Computed values

With r²SCAN+rVV10, we obtain for orthorhombic La2STe2 (Cmc21) an average atomic basin volume of lanthanum from Bader analysis of 23.2 Å3, an average atomic basin volume of tellurium from Bader analysis of 46.1 Å3 and an average atomic basin volume of sulfur from Bader analysis of 27.4 Å3.
With r²SCAN+rVV10, we obtain for rhombohedral CaCo (R-3m) an average atomic basin volume of calcium from Bader analysis of 24.7 Å3 and an average atomic basin volume of cobalt from Bader analysis of 24.8 Å3.
Calculations on La2ScCrSe6 (P21/c) with r²SCAN yield an average atomic basin volume of lanthanum from Bader analysis of 21.5 Å3, an average atomic basin volume of scandium from Bader analysis of 10.7 Å3, an average atomic basin volume of chromium from Bader analysis of 10.8 Å3 and an average atomic basin volume of selenium from Bader analysis of 30.5 Å3.
With r²SCAN+rVV10, we obtain for orthorhombic CH4AgClN2S (Pbca) an average atomic basin volume of silver from Bader analysis of 21.0 Å3, an average atomic basin volume of carbon from Bader analysis of 6.3 Å3, an average atomic basin volume of nitrogen from Bader analysis of 15.3 Å3, an average atomic basin volume of hydrogen from Bader analysis of 2.9 Å3, an average atomic basin volume of sulfur from Bader analysis of 23.4 Å3 and an average atomic basin volume of chlorine from Bader analysis of 28.7 Å3.
With r²SCAN+rVV10, we obtain for triclinic C13H10IN3O7 (P-1) an average atomic basin volume of carbon from Bader analysis of 9.7 Å3, an average atomic basin volume of hydrogen from Bader analysis of 4.6 Å3, an average atomic basin volume of oxygen from Bader analysis of 15.9 Å3, an average atomic basin volume of nitrogen from Bader analysis of 8.9 Å3 and an average atomic basin volume of iodine from Bader analysis of 47.0 Å3.
Calculations on orthorhombic Rh4Sn5 (Fmmm) with r²SCAN yield an average atomic basin volume of rhodium from Bader analysis of 18.2 Å3 and an average atomic basin volume of tin from Bader analysis of 20.5 Å3.
With r²SCAN, we obtain for tetragonal PtSc4Zn3 (P4/mmm) an average atomic basin volume of scandium from Bader analysis of 11.7 Å3, an average atomic basin volume of platinum from Bader analysis of 27.2 Å3 and an average atomic basin volume of zinc from Bader analysis of 24.0 Å3.
With r²SCAN+rVV10, we obtain for rhombohedral Cs2KNp3S8 (R3m) an average atomic basin volume of cesium from Bader analysis of 39.4 Å3, an average atomic basin volume of potassium from Bader analysis of 23.6 Å3, an average atomic basin volume of neptunium from Bader analysis of 19.3 Å3 and an average atomic basin volume of sulfur from Bader analysis of 34.7 Å3.
With r²SCAN+U+rVV10, we obtain for monoclinic Cl10FeW2 (C2/c) an average atomic basin volume of iron from Bader analysis of 10.8 Å3, an average atomic basin volume of tungsten from Bader analysis of 13.2 Å3 and an average atomic basin volume of chlorine from Bader analysis of 27.8 Å3.
Calculations on monoclinic Hg3SSe2 (Cc) with r²SCAN+rVV10 yield an average atomic basin volume of mercury from Bader analysis of 26.6 Å3, an average atomic basin volume of selenium from Bader analysis of 30.4 Å3 and an average atomic basin volume of sulfur from Bader analysis of 26.4 Å3.
Calculations on triclinic C22H13IO2 (P-1) with r²SCAN+rVV10 yield an average atomic basin volume of carbon from Bader analysis of 10.5 Å3, an average atomic basin volume of hydrogen from Bader analysis of 6.7 Å3, an average atomic basin volume of oxygen from Bader analysis of 16.6 Å3 and an average atomic basin volume of iodine from Bader analysis of 46.1 Å3.
With r²SCAN+rVV10, we obtain for orthorhombic Ba3Cu (Cmcm) an average atomic basin volume of barium from Bader analysis of 47.3 Å3 and an average atomic basin volume of copper from Bader analysis of 45.9 Å3.
Calculations on orthorhombic C5H5Br2N3 (Pbcn) with r²SCAN+rVV10 yield an average atomic basin volume of carbon from Bader analysis of 8.6 Å3, an average atomic basin volume of hydrogen from Bader analysis of 3.7 Å3, an average atomic basin volume of nitrogen from Bader analysis of 14.9 Å3 and an average atomic basin volume of bromine from Bader analysis of 33.3 Å3.
With r²SCAN, we obtain for monoclinic BaGe2HfO7 (C2) an average atomic basin volume of barium from Bader analysis of 23.1 Å3, an average atomic basin volume of hafnium from Bader analysis of 10.4 Å3, an average atomic basin volume of germanium from Bader analysis of 8.0 Å3 and an average atomic basin volume of oxygen from Bader analysis of 15.5 Å3.
Calculations on Ca4AuSn3 (P4/mmm) with r²SCAN yield an average atomic basin volume of calcium from Bader analysis of 14.8 Å3, an average atomic basin volume of gold from Bader analysis of 33.4 Å3 and an average atomic basin volume of tin from Bader analysis of 40.6 Å3.
Calculations on orthorhombic AuIn4NiSr2 (Amm2) with r²SCAN yield an average atomic basin volume of strontium from Bader analysis of 20.2 Å3, an average atomic basin volume of nickel from Bader analysis of 19.4 Å3, an average atomic basin volume of gold from Bader analysis of 28.3 Å3 and an average atomic basin volume of indium from Bader analysis of 27.6 Å3.
Calculations on triclinic Lu3O12Y5 (P1) with r²SCAN yield an average atomic basin volume of lutetium from Bader analysis of 12.5 Å3, an average atomic basin volume of yttrium from Bader analysis of 12.8 Å3 and an average atomic basin volume of oxygen from Bader analysis of 15.8 Å3.
With r²SCAN, we obtain for La5Cu2Sb (I4/mcm) an average atomic basin volume of lanthanum from Bader analysis of 27.9 Å3, an average atomic basin volume of copper from Bader analysis of 27.0 Å3 and an average atomic basin volume of antimony from Bader analysis of 41.5 Å3.
Calculations on Y2PdPtAl4 (Amm2) with r²SCAN yield an average atomic basin volume of yttrium from Bader analysis of 15.9 Å3, an average atomic basin volume of palladium from Bader analysis of 31.6 Å3, an average atomic basin volume of platinum from Bader analysis of 36.1 Å3 and an average atomic basin volume of aluminum from Bader analysis of 13.2 Å3.
With r²SCAN, we obtain for triclinic B2Cs2Li2O15P4 (P-1) an average atomic basin volume of cesium from Bader analysis of 37.7 Å3, an average atomic basin volume of lithium from Bader analysis of 3.1 Å3, an average atomic basin volume of boron from Bader analysis of 1.1 Å3, an average atomic basin volume of phosphorus from Bader analysis of 2.9 Å3 and an average atomic basin volume of oxygen from Bader analysis of 16.4 Å3.
With r²SCAN+rVV10, we obtain for La4GeS3 (R-3m) an average atomic basin volume of lanthanum from Bader analysis of 23.1 Å3, an average atomic basin volume of germanium from Bader analysis of 34.2 Å3 and an average atomic basin volume of sulfur from Bader analysis of 29.2 Å3.
With r²SCAN, we obtain for beta-AuTi3 (Pm-3n) an average atomic basin volume of titanium from Bader analysis of 12.7 Å3 and an average atomic basin volume of gold from Bader analysis of 27.6 Å3.
Calculations on orthorhombic AlSi2Y2 (Immm) with r²SCAN yield an average atomic basin volume of yttrium from Bader analysis of 16.3 Å3, an average atomic basin volume of aluminum from Bader analysis of 15.7 Å3 and an average atomic basin volume of silicon from Bader analysis of 26.7 Å3.
Calculations on monoclinic C10H13BiI2O2 (C2/c) with r²SCAN+rVV10 yield an average atomic basin volume of hydrogen from Bader analysis of 6.8 Å3, an average atomic basin volume of carbon from Bader analysis of 9.9 Å3, an average atomic basin volume of bismuth from Bader analysis of 25.5 Å3, an average atomic basin volume of oxygen from Bader analysis of 11.6 Å3 and an average atomic basin volume of iodine from Bader analysis of 51.8 Å3.
With r²SCAN, we obtain for monoclinic Cu2RhZn6 (C2/m) an average atomic basin volume of rhodium from Bader analysis of 17.1 Å3, an average atomic basin volume of copper from Bader analysis of 12.6 Å3 and an average atomic basin volume of zinc from Bader analysis of 12.7 Å3.
With r²SCAN+rVV10, we obtain for triclinic C14H14N2NiO5S2 (P-1) an average atomic basin volume of nitrogen from Bader analysis of 13.1 Å3, an average atomic basin volume of hydrogen from Bader analysis of 5.3 Å3, an average atomic basin volume of nickel from Bader analysis of 9.5 Å3, an average atomic basin volume of carbon from Bader analysis of 9.4 Å3, an average atomic basin volume of oxygen from Bader analysis of 16.0 Å3 and an average atomic basin volume of sulfur from Bader analysis of 25.4 Å3.
With r²SCAN, we obtain for La3Al2Si4 (C2/m) an average atomic basin volume of lanthanum from Bader analysis of 23.1 Å3, an average atomic basin volume of aluminum from Bader analysis of 10.9 Å3 and an average atomic basin volume of silicon from Bader analysis of 27.4 Å3.
With r²SCAN+rVV10, we obtain for Fr2YbAgBr6 (Fm-3m) an average atomic basin volume of francium from Bader analysis of 43.0 Å3, an average atomic basin volume of silver from Bader analysis of 18.9 Å3, an average atomic basin volume of ytterbium from Bader analysis of 14.7 Å3 and an average atomic basin volume of bromine from Bader analysis of 37.3 Å3.
Calculations on triclinic C12H18Br2N2O2 (P-1) with r²SCAN+rVV10 yield an average atomic basin volume of carbon from Bader analysis of 10.3 Å3, an average atomic basin volume of hydrogen from Bader analysis of 4.9 Å3, an average atomic basin volume of oxygen from Bader analysis of 21.1 Å3, an average atomic basin volume of nitrogen from Bader analysis of 11.0 Å3 and an average atomic basin volume of bromine from Bader analysis of 40.8 Å3.
Calculations on tetragonal ScSiSm (I4/mmm) with r²SCAN yield an average atomic basin volume of samarium from Bader analysis of 22.2 Å3, an average atomic basin volume of scandium from Bader analysis of 14.7 Å3 and an average atomic basin volume of silicon from Bader analysis of 33.6 Å3.
Calculations on monoclinic As3P2Sc6Sn (C2/m) with r²SCAN yield an average atomic basin volume of scandium from Bader analysis of 11.2 Å3, an average atomic basin volume of tin from Bader analysis of 33.5 Å3, an average atomic basin volume of arsenic from Bader analysis of 30.1 Å3 and an average atomic basin volume of phosphorus from Bader analysis of 28.8 Å3.
With r²SCAN, we obtain for monoclinic F8Fr4Rb3 (C2/m) an average atomic basin volume of francium from Bader analysis of 38.6 Å3, an average atomic basin volume of rubidium from Bader analysis of 28.1 Å3 and an average atomic basin volume of fluorine from Bader analysis of 18.8 Å3.